Calculated properties

Calculations on tetragonal intermetallic Sc$_{2}$CdGa$_{2}$ [P4/mbm] with DFT-HSE06 (remark: doubtful: it relaxed to a cell whose proportions differ from the given one's by over 8%) yield a theoretical band gap of 0.00 eV. With DFT-PBEsol, we obtain for tetragonal SiTe$_{3}$ [P4/mmm] a volume of 28.1 Å³/atom. Calculations on monoclinic niobium selenide NbSe$_{3}$ [P2$_{1}$/m] with rev-vdW-DF2 yield a volume of 21.4 Å³/atom. With DFT (LDA), we obtain for C8H7BrO2 [P-1] (+2% biaxial strain in the (001) plane) a theoretical smallest direct gap of 2.360 eV. Calculations on cubic gold lead antimonide AuPbSb [F-43m] with optB88-vdW yield an elastic constant C44 of 6.24 GPa, a Poisson's ratio (Hill average) of 0.415, a longitudinal speed of sound in a polycrystal of 2.730 km/s, a transverse speed of sound in a polycrystal of 1.041 km/s and an elastic Debye temperature of 114.7 K. Calculations on monoclinic Sc$_{4}$SeS$_{4}$ [C2/m] with DFT-r2SCAN yield a volume of 20.4 Å³/atom. With DFT-r2SCAN, we obtain for In8Al2P8BiSb [Pm] (+2% biaxial strain in the (010) plane) a volume of 27.3 Å³/atom. Calculations on GaAl3P2Sb2 [Amm2] with r2SCAN+D3(BJ) (remark: doubtful) yield a mean electron mass of 0.19 m_e. With DFT-PBEsol, we obtain for hexagonal Hf$_{2}$N$_{2}$Se [P6$_{3}$/mmc] ((0001) biaxial strain, ε = +1.6%) a volume of 15.0 Å³/atom. Calculations on W2Pt2Se5Te3 [P3m1] with DFT (LDA) yield a density of states within about 0.4 eV of the Fermi level of 0.469 states/eV per atom. Calculations on Y2Pt5P2 [P4/mmm] with PET-OMat-S (machine-learned potential) yield a volume of 17.1 Å³/atom. Calculations on rhombohedral barium molybdenum tungsten oxide Ba$_{6}$MoWO$_{12}$ [R-3] ((10-10) biaxial strain, ε = -1%) with DFT (LDA) yield a theoretical band gap of 2.58 eV. With DFT-r2SCAN, we obtain for orthorhombic cadmium mercury zinc selenide Cd$_{2}$HgZnSe$_{4}$ [Imm2] a mean electron mass of 0.06 m_e. Calculations on triclinic strontium calcium lead oxide SrCaPb$_{4}$O$_{10}$ [P1] with DFT-PBEsol yield an energy of formation of -1.47 eV/atom. Calculations on orthorhombic niobium tin gold carbide Nb$_{8}$Sn$_{3}$AuC$_{4}$ [Imm2] (pressure: 6 GPa) with DFT-r2SCAN yield a lattice constant a of 3.186 Å, a lattice constant b of 27.70 Å, a lattice constant c of 5.503 Å, a density of 9.193 g/cm³, a mean distance to the nearest neighbour of 2.358 Å and a shortest distance from C to its first shell of neighbours of 2.156 Å. Calculations on tetragonal intermetallic CoAu$_{5}$ [P4/mmm] with DFT (LDA) yield a net moment of 0.29 μB/atom.